First-principles data

* a-InGaZnO4 (cooling rate 270 K/ps), O atom (bonded to 1 In and 2 Ga; 3.43 Å from the defect) at an O vacancy (charge +2; the missing O was bonded to 2 In and 1 Ga; nearest metals In at 2.6 Å, In at 2.6 Å, Zn at 2.8 Å, In at 2.9 Å and Ga at 3.1 Å): HSE06 on r2SCAN geometries (remark: such values missed their lab check; a learned potential made the glass) ¹⁷O C_Q 4.76 MHz